DFT results

We ran PBEsol on HSE06 geometries on substitutional lithium on the gallium site adjacent to substitutional phosphorus on the nitrogen site (Li_Ga–P_N) in hexagonal GaN (charge -1, spin 1/2, about C3v symmetry, nucleus: Ga with 3 N at 1.93 to 1.95 Å and 1 P at 2.24 Å, 2.24 Å from the atom with the most spin, mean of 3 alike) and found that its ⁶⁹Ga nuclear quadrupole coupling eQV_zz/h is -5.93 MHz and its atomic spin population (Voronoi partitioning) is 0.017 electrons.

When Ca on Ga's site next to In on Ga's site in β-Ga2O3 [C2/m] (charge +1, spin 1, on the Ga site with 6 O at a mean 2.00 Å and the Ga site with 6 O at a mean 2.00 Å, about C1 symmetry, nucleus: Ga with 6 O at 1.93 to 2.07 Å, 5.26 Å from the atom with the most spin) is calculated with DD-PBE0 on HSE06 geometries, the ⁶⁹Ga nuclear quadrupole coupling eQV_zz/h is 16.5 MHz and the atomic spin population (Voronoi partitioning) is -0.005 electrons.